- silver in R-3m: MS2 electronic density of states near the Fermi level (within about 0.2 eV) 0.278 states/eV per atom, average v_F 12.98 10⁵ m/s
- Nb2Se5 in I4/mmm: RPBE electronic density of states near the Fermi level (within about 0.2 eV) 0.559 states/eV per atom
- Ta2NbWC4 in R3m: PBEsol electronic density of states near the Fermi level (within about 0.2 eV) 0.348 states/eV per atom
- MoReS4, freestanding sheet, uniaxial strain ε_yy = +1.6%, y in-plane and ⊥ shortest lattice vector: PBE+rVV10L electronic density of states near the Fermi level (within about 0.2 eV) 0.488 states/eV per atom
- Al5CuMoTa in P4/mmm: optB88-vdW electronic density of states near the Fermi level (within about 0.2 eV) 0.425 states/eV per atom
- AlCuO6Ti2 in P4/mmm: PBE (remark: doubtful) electronic density of states near the Fermi level (within about 0.2 eV) 0.072 states/eV per atom
- S4VW, freestanding sheet, in-plane strain: -3%, biaxial: WC electronic density of states near the Fermi level (within about 0.2 eV) 0.570 states/eV per atom
- AgPt3 in Pm-3m, constrained to the CuPt3 lattice: PBE electronic density of states near the Fermi level (within about 0.2 eV) 0.824 states/eV per atom, arithmetic mean of the Voigt and Reuss shear moduli 90.68 GPa, Young's modulus E in the Hill approximation 247.6 GPa, C11 382.5 GPa, C12 268.9 GPa, C44 124.1 GPa
- CrN4Zr3 in Pm-3m, constrained to the HfZr3N4 lattice: SCAN electronic density of states near the Fermi level (within about 0.2 eV) 0.305 states/eV per atom, degree of spin polarisation around E_F 15.03 %, maximum spin magnetic moment on a single atom 3.351 Bohr magnetons
- L10 PtZn in P4/mmm: MS2 electronic density of states near the Fermi level (within about 0.2 eV) 0.226 states/eV per atom, average v_F 11.41 10⁵ m/s
- CuBSi in P63/mmc: PBEsol electronic density of states near the Fermi level (within about 0.2 eV) 0.155 states/eV per atom
- HfN4Ti3 in Cmmm, (001)-plane biaxial strain: +2%, cell clamped out of plane: revTPSS electronic density of states near the Fermi level (within about 0.2 eV) 0.442 states/eV per atom
- Al2AsB2N3 in R3m: PBE+D3(BJ) electronic density of states near the Fermi level (within about 0.2 eV) 0.098 states/eV per atom
- NdRh3C in Pm-3m, +1.5% biaxial strain in the (001) plane: r2SCAN (remark: doubtful) electronic density of states near the Fermi level (within about 0.2 eV) 0.160 states/eV per atom
- Al5Hf3 in Pmmm: r2SCAN electronic density of states near the Fermi level (within about 0.2 eV) 0.430 states/eV per atom
- AgInLi4Sn2 in R-3m, uniaxial strain ∥ [11-20]: +1.5%, transverse dimensions constant: LDA electronic density of states near the Fermi level (within about 0.2 eV) 0.334 states/eV per atom